First-principles data

We ran r2SCAN+rVV10 on ferroelectric orthorhombic HfO<sub>2</sub> (210) on top of Mo<sub>2</sub>N (101), which rearranged (remark: this method missed its lab check) and found that its electronic permittivity of the film along the normal is 4.70. When SnSe2 on MoS2 is calculated with HSE06 with r2SCAN's spin-orbit shift, the calculated lower sheet's gap is 2.074 eV and the calculated upper sheet's gap is 1.452 eV. We ran r2SCAN on Ni3Si on Si(001), with segregated Se and found that its interface energy is 0.80 J/m². When hexagonal La (0001) on a Ta<sub>2</sub>O<sub>5</sub> (110) substrate is calculated with r2SCAN+rVV10 with HSE06 band edges (remark: this method failed a lab check: a barrier's change between two metals on one substrate), the electron barrier is 0.64 eV and the hole barrier is 4.05 eV.